Simulation summary

With LAK on r2SCAN geometries, we obtain for an O atom (bonded to 3 Ga; 3.67 Å from the defect) at an O vacancy (charge +2; the missing O was bonded to 3 Ga; nearest metals Ga at 1.7 Å, Ga at 1.9 Å, Ga at 2.5 Å, Ga at 3.3 Å and Zn at 3.3 Å) in a-GaZnO (Ga:Zn = 2:1) (remark: such values missed their lab check; a learned potential made the glass; includes a lasting rearrangement of the glass) a quadrupole coupling C_Q of ¹⁷O of 3.37 MHz.